First-principles data

Sn₄NiIr (P4/mmm) / BEEF-vdW / near-Fermi-level density of states (DOS, window half-width ≈ 0.2 eV) 0.346 states/eV per atom
AlV₂N(112̄0) (R3̄m), 5.7 Å slab / r2SCAN / near-Fermi-level density of states (DOS, window half-width ≈ 0.2 eV) 0.770 states/eV per atom
InNiY₂, slab model of the (110) surface, film thickness ~7 Å, plane indexed on the ordered lattice, Al replacing the outermost In atoms / HSE06 / near-Fermi-level density of states (DOS, window half-width ≈ 0.2 eV) 0.625 states/eV per atom
GaIn₃As₂Sb₂(1 0 0) (C2/m), 13.4 Å slab / LDA / near-Fermi-level density of states (DOS, window half-width ≈ 0.2 eV) 0.344 states/eV per atom
Ni₅SrP₂(0 1 0) (Immm), 12.9 Å slab / PBEsol / near-Fermi-level density of states (DOS, window half-width ≈ 0.2 eV) 0.734 states/eV per atom
Ni₃Nb, slab model of the (0001) surface, approximately 13 Å thick, with Ti on the outermost Nb sites / HSE06 / near-Fermi-level density of states (DOS, window half-width ≈ 0.2 eV) 0.175 states/eV per atom
Al₂MnCr (P4mm) / HSE06 / near-Fermi-level density of states (DOS, window half-width ≈ 0.2 eV) 0.287 states/eV per atom / average Fermi velocity 3.713 10⁵ m/s
MnPdTe4, (010) film, about 8 Å thick ({11-20} on the underlying hexagonal axes), with Fe for the outermost Mn / PBEsol / near-Fermi-level density of states (DOS, window half-width ≈ 0.2 eV) 0.697 states/eV per atom / DOS spin polarization near E_F -15.90 % / largest local spin magnetic moment μ_spin 2.693 μ_B
Mo2VSe6 (Cm), sheet, 2 layers / r²SCAN+rVV10 / near-Fermi-level density of states (DOS, window half-width ≈ 0.2 eV) 0.141 states/eV per atom / DOS spin polarization near E_F -53.16 % / largest local spin magnetic moment μ_spin 0.965 μ_B
CoCu6Al (R-3m), (11-20) surface, 8.0 Å film / HISS / near-Fermi-level density of states (DOS, window half-width ≈ 0.2 eV) 0.245 states/eV per atom / DOS spin polarization near E_F -2.53 % / largest local spin magnetic moment μ_spin 1.950 μ_B
PtCa₂P (Amm2) / PBEsol / near-Fermi-level density of states (DOS, window half-width ≈ 0.2 eV) 0.587 states/eV per atom / average Fermi velocity 2.955 10⁵ m/s / shear modulus (VRH average) 29.54 GPa / isotropic Young's modulus in the Voigt–Reuss–Hill (VRH) scheme 76.60 GPa / Poisson's ratio (Hill) 0.296 / polycrystalline longitudinal sound velocity 4.240 km/s
Ga₃AuSc₂(112̄0) (P3m1), 4.3 Å slab / AM05 (remark: doubtful) / near-Fermi-level density of states (DOS, window half-width ≈ 0.2 eV) 0.875 states/eV per atom
NiCoGe(1 0 0) (Pmc2₁), 9.4 Å slab / HSE06 / near-Fermi-level density of states (DOS, window half-width ≈ 0.2 eV) 0.182 states/eV per atom / DOS spin polarization near E_F 17.88 % / largest local spin magnetic moment μ_spin 1.919 μ_B
Sc5SiS5 (C2/m), (100) surface, 5.5 Å film / HSE06 / near-Fermi-level density of states (DOS, window half-width ≈ 0.2 eV) 0.194 states/eV per atom
TiHf₄N₄(0 0 1) (I4/m), 4.5 Å slab / PBEsol / near-Fermi-level density of states (DOS, window half-width ≈ 0.2 eV) 0.433 states/eV per atom
VGdO₃(0 0 1) (Pnma), 7.9 Å slab / r²SCAN+SOC (remark: not the ground state) / near-Fermi-level density of states (DOS, window half-width ≈ 0.2 eV) 0.279 states/eV per atom / largest local spin magnetic moment μ_spin 6.755 μ_B / maximum absolute site-resolved orbital moment m_orb 0.034 μ_B
Ga₂Mg₂Ca₂Sr(112̄0) (R3̄m), 7.3 Å slab / r2SCAN / near-Fermi-level density of states (DOS, window half-width ≈ 0.2 eV) 0.877 states/eV per atom
Y4Al2O (I4/mmm), (100) surface, 9.1 Å film / r²SCAN+rVV10 / near-Fermi-level density of states (DOS, window half-width ≈ 0.2 eV) 0.712 states/eV per atom
Nb₂YB₆, slab model of the (101̄0) surface, ~14 Å thick ({11-20} of the parent hexagonal lattice), outermost Nb replaced by Cr / HSE06 / near-Fermi-level density of states (DOS, window half-width ≈ 0.2 eV) 0.223 states/eV per atom / DOS spin polarization near E_F -17.79 % / largest local spin magnetic moment μ_spin 3.039 μ_B
GaRuV(1 0 0) (I4mm), 10.5 Å slab / r2SCAN / near-Fermi-level density of states (DOS, window half-width ≈ 0.2 eV) 0.637 states/eV per atom
AlCoTi(101̄0) (P6₃/mmc), 7.2 Å slab / vdW-DF2 / near-Fermi-level density of states (DOS, window half-width ≈ 0.2 eV) 0.664 states/eV per atom
tantalum diselenide (R3̄m), 2D slab, 4-layer-thick film / optB88-vdW / near-Fermi-level density of states (DOS, window half-width ≈ 0.2 eV) 0.617 states/eV per atom
ScGeTe₃ (P2₁/m), 2D slab, layer number N = 1 / HSE06 / near-Fermi-level density of states (DOS, window half-width ≈ 0.2 eV) 0.288 states/eV per atom
GaGe₂Bi(1 1 0) (I4̄2d), 8.5 Å slab / r2SCAN / near-Fermi-level density of states (DOS, window half-width ≈ 0.2 eV) 0.159 states/eV per atom